| crystal | symmetry | method | bulk modulus K [GPa] |
|---|---|---|---|
| hexagonal LiCuO2 | P63/m | r2SCAN+U | 40 |
| RbPrZnS3 | Cmcm | r2SCAN+rVV10 | 30 |
| trigonal Li5B6C6 | P-31m | DFT-r2SCAN | 144 |
| tetragonal ZnSb2 | I4122 | r2SCAN+rVV10 | 42 |
| orthorhombic FeNi2Pt | Cmcm | DFT-r2SCAN | 220 |
| Lu3Ga5O12 | Ia-3d | r2SCAN+rVV10 | 188 |
| orthorhombic CoNi2Ga2Ge | Amm2 | DFT-r2SCAN | 157 |
| rhombohedral YRhN2 | R-3m | DFT-r2SCAN | 236 |
| hexagonal SrIn2As2 | P63/mmc | DFT-r2SCAN | 50 |
| cubic MgZr3 | Pm-3m | DFT-r2SCAN | 80 |
| hexagonal Li3Mo2N4 | P-6m2 | DFT-r2SCAN | 146 |
| triclinic BC20BrF14 | P-1 | r2SCAN+D4 | 11 |